amorphous In-Ga-Zn-O (In:Ga:Zn = 1:2:1), 12 O atoms (those within 4 Å of the defect) at an O vacancy (charge 0; the missing O was bonded to 3 In and 1 Ga; nearest metals In at 1.3 Å, Ga at 2.0 Å, In at 2.4 Å, In at 2.5 Å and Zn at 3.1 Å) | r2SCAN (remark: not checked against measurements; a learned potential made the glass) | mean initial-state ΔEB(O 1s) relative to the same atoms with no defect 0.09 eV
polar orthorhombic (Pca21) Hf0.5Zr0.5O2 with Ca on 3.12% of the cation sites and compensating vacancies on 1.56% of the O sites, (001) film at -1% biaxial strain, one quasi-random Zr16Hf15CaO63 cell, lowest unconstrained path found for polarization reversal in 32 formula units | r2SCAN+rVV10 (remark: not checked against measurements) | switching barrier Eb 33.2 meV per formula unit